Simulation summary

Q: What does optB88-vdW give for orthorhombic Ta-Pd compound Ta2Pd (001) [Fmmm] (12.8 Å thick)?
A: The work function φ is 5.2 eV.

Task: estimate the DFT-PBEsol result for the (100) surface of tetragonal zirconium cobalt silicide (ZrCoSi) [P4/nmm] (5.6 Å thick).
Answer: work function φ 4.1 eV

Q: What does DFT-HSE06 give for the (110) surface of MgYNiCu [F-43m] (9.2 Å film)?
A: The work function φ is 3.0 eV.

Q: What does DFT-r2SCAN give for hexagonal Ag-Pd-Sn compound Ag2PdSn (11-20) [P-6m2] (9.0 Å thick)?
A: The work function φ is 4.3 eV.

Task: estimate the DFT-PBEsol result for rhombohedral Co-Pt-Ni compound CoPt2Ni4 (11-20) [R3m] (5.2 Å thick).
Answer: work function φ 4.9 eV

Task: estimate the DFT-HSE06 result for a slab model of the (110) surface of zirconium tantalum carbide (ZrTaC) (thickness ≈ 9 Å, indices referred to the ordered cell).
Answer: work function φ 2.9 eV

Task: estimate the DFT-HSE06 result for a slab model of the (110) surface of Au-In-Sn compound Au3In3Sn2 (thickness ≈ 10 Å, indexed as {110} in the underlying tetragonal cell, Sb substituted for the outermost In).
Answer: work function φ 4.5 eV

Task: estimate the mBEEF result for the (110) surface of cubic cesium mercury fluoride (Cs2HgF6) [Fm-3m] (6.4 Å thick).
Answer: work function φ 7.7 eV

Q: What does DFT-PBEsol give for a slab model of the (001) surface of Ti-Ga compound TiGa2 (approximately 12 Å thick, with In on the outermost Ga sites)?
A: The work function φ is 4.0 eV.

Q: What does DFT (LDA) give for a slab model of the (110) surface of Mg-Ag-Bi compound MgAgBi (approximately 12 Å thick, with Hg on the outermost Ag sites)?
A: The work function φ is 4.4 eV.

Q: What does DFT-PBEsol give for a slab model of the (001) surface of yttrium platinum germanide (YPt4Ge) (about 14 Å thick, orientation given in the ordered crystal's axes, with scandium in place of the outermost yttrium)?
A: The work function φ is 4.3 eV.

Task: estimate the HSEsol result for tetragonal Ti-Ta compound Ti8Ta (110) [I4/mmm] (18.4 Å thick).
Answer: work function φ 4.0 eV

Experimentally, Al3Zr (phase not stated) has a work function of 3.31 eV (1400 K, approximate).
Task: estimate the DFT-PBEsol result for cubic Al3Zr (111) (9.4 Å thick).
Answer: work function φ 4.4 eV

Task: estimate the DFT (LDA) result for the (110) surface of Zr3GaN [Cmcm] (9.7 Å film).
Answer: work function φ 3.5 eV

Task: estimate the DFT-HSE06 result for tetragonal Sc-Cu-Al compound Sc3CuAl2 (101) [P4/mmm] (15.3 Å thick).
Answer: work function φ 3.7 eV

Task: estimate the DFT (LDA) result for a (001) film of Rh (about 9 Å thick, with Pt for the outermost Rh).
Answer: work function φ 5.9 eV